First-principles data

PBE run on Cs4NF [C2/m] finished: atomic volume = 45 Å³ per atom
PBEsol run on PtPdGe2 [P21/m] finished: atomic volume = 16 Å³ per atom